DFT results

| Formula | Space group | Case | Theory | Calculated energy band gap [eV] | experiment |
|---|---|---|---|---|---|
| FeSn2 | Fddd | no spin | DFT-LDA | 0.00 | - |
| rhombohedral Sc4CoCu2Ga | R-3m, No. 166 | +1.2% biaxial strain in the (10-10) plane | r2SCAN meta-GGA | 0.00 | - |
| tetragonal Sr2RhFeGe2 | P-4m2, No. 115 | - | GAM | 0.00 | - |
| orthorhombic corrosive sublimate | Pnma, No. 62 | +4.5% biaxial strain in the (100) plane | RS-DDH | 5.71 | unstrained HgCl2 (Pnma): band gap = 4.4 eV |